DFT results

## Fe3Co3Ni (space group I4mm), (110) surface, 8.7 Å film
r2SCAN results
net moment: 2.1 μB per atom

## V2SnO6 (space group P-31m), (11-20) surface, 9.7 Å film
LDA results
net moment: 0.1 μB per atom